DFT results

Formula & Case & Functional & Remark & Result \\
\hline
reaction MoH2Cp2(g) + 2 SiH3N(CH3)2(g) → MoSi2(s) + 2 CH3NCH2(g) + 5 C2H2(g) + 5 H2(g) & - & ωB97M-V with measured sublimation enthalpies and rev-vdW-DF2's formation energy of the solid & this method missed its lab check & enthalpy change of the reaction at 298 K 10.27 eV \\
reaction Al(C2H5)2(Cp)* → Al(C2H5)2* + (Cp)* on Al-terminated γ-TiAl(110) & - & harmonic transition-state theory on RPBE//rev-vdW-DF2 & no saddle was found on the path; a reactant or product has no intact minimum; further bonds break past the saddle & log10 of the probability of reaction per surface impingement from the gas at 300 °C -10.3 \\
zb-GaN:Nd with Nd on 16.7% of cation sites & cell and ions relaxed to zero stress, single Ga₄₀Nd₈N₄₈ SQS cell & HSE06 on r²SCAN+rVV10 geometries & not checked against measurements; 4f levels left out & VBO vs. wurtzite phase, anion-site alignment -0.05 eV; E_CBM − E_CBM(wurtzite), aligned at the anions -0.08 eV \\
germanium & Sn_Ge center, charge-neutral & PBEsol (partly with r²SCAN force constants) + T-matrix and Boltzmann transport & the same calculation in r2SCAN missed its lab check; the host's gap nearly or wholly closes in this functional & defect concentration nd that lowers κL by 10% at room temperature 3.9e+19 cm^-3 \\
a-SiN:H with 20 at.% H (Si₄₄N₆₂H₂₆ model) & one Xe atom, site of lowest insertion energy in one supercell, nearest atom of the unperturbed glass 2.13 Å from its center, tightest contact Xe–H 2.40 Å & rev-vdW-DF2 on r²SCAN+rVV10 geometries & not checked against measurements; the glass is a bond-switching model & gas insertion energy E_ins (w.r.t. the free gas, negative for binding) 1.44 eV \\
Mo(CO)₆-treated amorphous SiO₂ (4.1 OH/nm², Mo(CO)₅ adsorbed, CO released) & reaction Mo(CO)5* + H2 → Mo(CO)4(H2)* + CO, in-plane cell area 1.45 nm², pressure of the gas 10 Pa & transition-state theory on rev-vdW-DF2//r²SCAN+rVV10 & not checked against measurements; a higher saddle may lie on the way; an unconfirmed saddle; from a constrained structure, not a true saddle; one patch of a glass that a learned potential made; the slab has a lower form & lg(r_net / s⁻¹) per site, competing pathways excluded, T = 150 °C -10.1; lg(r_net / s⁻¹) per site, competing pathways excluded, T = 250 °C -7.5; lg(r_net / s⁻¹) per site, competing pathways excluded, T = 350 °C -5.7; lg(r_net / s⁻¹) per site, competing pathways excluded, T = 450 °C -4.3 \\
hydroxylated m-ZrO₂(1̄11), bridging OH coverage 4.5 nm⁻² & reaction O-H* + MoO2Cl2 → O-MoO2Cl* + HCl at a full inhibitor layer of bis(dimethylamino)dimethylsilane (bound by SiMe2(NMe2)2 + H* → SiC4H12N* + C2H7N; 2.3 per nm²), less one molecule per cell,, in-plane cell area 1.33 nm², pressure of the gas 10 Pa & transition-state theory on rev-vdW-DF2//r²SCAN+rVV10 & not checked against measurements; from a constrained structure, not a true saddle; the true top may be higher; with estimated vibrations & lg(r_net / s⁻¹) per site, competing pathways excluded, T = 250 °C 4.2; lg(r_net / s⁻¹) per site, competing pathways excluded, T = 400 °C 4.2; lg(r_net / s⁻¹) per site, competing pathways excluded, T = 550 °C 4.1 \\
gaseous ZnEt(NHMe) & name: ethyl(methylamido)zinc & ωB97M-V without VV10//ωB97X-D3(BJ) & not checked against measurements & mean static electronic polarizability volume α′ 11.0 Å³ \\